CuCl2(001), reaction Cu(SMe2)* + 2 Cl* → Cu vacancy + CuCl2(SMe2)(g) at a top Cu atom (originally bonded to 4 Cl), 1.67 nm² cell by rev-vdW-DF2//r²SCAN+rVV10 (remark: not checked against measurements; a lower magnetic state may exist; a state may be metastable; its electronic state is in doubt) → desorption energy of the etch product 2.22 eV
LaCl3(10-10), reaction La(PF3)* + 3 Cl* → La vacancy + LaCl3(PF3)(g) at a top La atom (originally bonded to 8 Cl), 1.96 nm² cell by ωB97M-V//r²SCAN+rVV10 (remark: not checked against measurements) → desorption energy of the etch product 5.54 eV